A-type lanthanum(III) oxide, N_O–V_O center | hybrid DFT (HSE06) (remark: the host may rearrange around N_O–v_O(+8); N_O–v_O(+8) may not be converged; the host may rearrange around N_O(+7); N_O(+7) may not be converged; a level of N_O–v_O may be missing) | Eb (positive means attraction) for Fermi level at the host's own trapped hole's level -1.25 eV
GdPSe₃S (P1̄) | r2SCAN+rVV10 | layer thickness z_max − z_min from atomic coordinates 5.62 Å | interlayer distance in the bulk crystal 7.07 Å | d_min (interlayer, atom to atom) 3.64 Å